Computed values

Ba2BiTaO6 (space group R-3), gap: HSE06, wavelength: 589, thickness: 500
functional: PBE with spin-orbit coupling, by independent particles and with the shift to HSE06's gap
electronic permittivity by independent particles with spin-orbit coupling: 5.35